First-principles data

ordered Zn₀.₇₅Hg₀.₂₅Se₀.₅Te₀.₅ (Cm, #8) was studied in DFT-PBEsol, where its V/N equals 26.6 A^3/atom.

Bi substituting for Te (site 2 of 2) in Cd5SeTe4 (I-4m2) (1 in 12) was studied in PET-MAD-S 1.6 (machine-learned potential), where its ΔE_sub equals 1.79 eV.

Within DFT-PBEsol, Ni replacing Au (NiAu) (4-fold site) in BaAu₂GaSi (Cmme, #67) (1 in 12) is found to have a near-Fermi-level density of states (DOS, window half-width ≈ 0.4 eV) of 0.516 states/eV per atom.

Fe₅CoRh₂ (I4/mmm, #139) was studied in TM (remark: doubtful: it includes the strain energy of another functional's geometry), where its formation energy from the elements equals -0.05 eV per atom.

Within SOGGA11, Co replacing Ge (CoGe) in post-perovskite magnesium metagermanate (Cmcm, #63) (1 in 6) is found to have a net spin magnetization integrated over the cell of 1 μ_B and a maximum site-projected spin moment of 0.671 μ_B.

The (100) surface of WCoPt2 (I4/mmm) (7.5 Å film) was studied in MACE-MPA-0 (machine-learned potential), where its surface energy γ equals 2.23 J/m2.

YFeGe₂ (R3̄m, #166) was studied in DFT-r2SCAN (remark: not the ground state; doubtful; without LO-TO splitting), where its highest optical phonon frequency at Γ equals 258 cm⁻¹.

The (112̄0) surface of BaAuZnIn (R3m, #160) (9.1 Å film) was studied in DFT (LDA), where its work function φ equals 2.77 eV.